Task: estimate the r2SCAN result for a (20-21) slab of D019 WIr<sub>3</sub>.
Answer: specific surface energy 3.19 J m⁻²

Q: What does r2SCAN give for a (100) slab of CsPb<sub>26</sub>Se<sub>26</sub>F in Fm-3m?
A: The specific surface energy is 0.20 J m⁻².

Q: What does r2SCAN give for a (121) slab of ordered Mg<sub>0.2</sub>Zn<sub>0.8</sub>MoGa<sub>2</sub> in I4/m?
A: The specific surface energy is 1.79 J m⁻².

Q: What does r2SCAN give for a (010) slab of MnSn<sub>2</sub>O<sub>5</sub> in Cc?
A: The specific surface energy is 1.51 J m⁻².

Task: estimate the r2SCAN+rVV10 result for a (20-25) slab of TeF<sub>6</sub> in R-3.
Answer: specific surface energy 0.13 J m⁻²

Q: What does r2SCAN+D4 give for the (01-12) surface of CuI in P-3m1?
A: The specific surface energy is 0.19 J m⁻².

Q: What does r2SCAN give for a (11-21) slab of SnTa<sub>4</sub>O<sub>11</sub> in P6<sub>3</sub>22?
A: The specific surface energy is 1.12 J m⁻².

Q: What does r2SCAN+rVV10 give for a (110) slab of Al<sub>5</sub>As<sub>3</sub>Se<sub>3</sub> in Pmc2<sub>1</sub>?
A: The specific surface energy is 0.69 J m⁻².

Task: estimate the r2SCAN result for a (001) slab of Ga<sub>8</sub>Al<sub>7</sub>BiAs<sub>16</sub> in I-42m.
Answer: specific surface energy 0.76 J m⁻²

Q: What does r2SCAN give for the (010) surface of SrLaSiO3N in Pnma?
A: The specific surface energy is 1.16 J m⁻².

Task: estimate the r2SCAN+rVV10 result for a (001) slab of NaMg<sub>2</sub>GaTe<sub>4</sub> in C2/m.
Answer: specific surface energy 0.23 J m⁻²

Q: What does r2SCAN give for the (021) surface of Zr3AlSi5 in Cmcm?
A: The specific surface energy is 1.62 J m⁻².

Q: What does r2SCAN give for a (10-11) slab of BaZr<sub>5</sub>P<sub>6</sub> in P-3m1 (remark: perhaps lowered by a distortion)?
A: The specific surface energy is 1.10 J m⁻².

Task: estimate the r2SCAN+rVV10 result for the (100) surface of LiMgMnIn13GaAs16 in P1.
Answer: specific surface energy 0.69 J m⁻²

Task: estimate the r2SCAN result for a (111) slab of CoRuP<sub>2</sub> in Pmc2<sub>1</sub> (no spin).
Answer: specific surface energy 1.65 J m⁻²

Q: What does r2SCAN+rVV10 give for the (114) surface of Na4Li3Ba8AgTe8F8 in P-42m?
A: The specific surface energy is 0.49 J m⁻².

Task: estimate the r2SCAN result for a (010) slab of Sr<sub>16</sub>Bi<sub>8</sub>Sc<sub>7</sub>RhO<sub>48</sub> in P-1 (remark: may be polar).
Answer: specific surface energy 1.24 J m⁻²

Task: estimate the r2SCAN result for a (101) slab of KBa<sub>3</sub>Al<sub>5</sub>SiO<sub>12</sub>Te in P2 (remark: perhaps lowered by a distortion).
Answer: specific surface energy 1.01 J m⁻²

Task: estimate the r2SCAN result for the (111) surface of Hf2Se3 in Fddd.
Answer: specific surface energy 0.57 J m⁻²

Q: What does r2SCAN give for a (210) slab of cubic perovskite SrZrO<sub>3</sub>?
A: The specific surface energy is 1.34 J m⁻².

Task: estimate the r2SCAN result for the (001) surface of Ni4Zn2AlGe in Pmmm (no spin).
Answer: specific surface energy 1.35 J m⁻²

Task: estimate the r2SCAN+D4 result for the (11-22) surface of LiTa2S6 in P-31m.
Answer: specific surface energy 0.22 J m⁻²

Q: What does r2SCAN+rVV10 give for the (131) surface of Ca2SbN3 in C2/m?
A: The specific surface energy is 1.00 J m⁻².

Q: What does r2SCAN+rVV10 give for a (210) slab of SnNb<sub>2</sub>AsO<sub>7</sub>F in Pc?
A: The specific surface energy is 0.90 J m⁻².